First-principles data

According to r²SCAN, the (0 0 1) facet of PbFCl-type FNdS (film thickness 6.8 Å) has an ionization energy of 6.7 eV.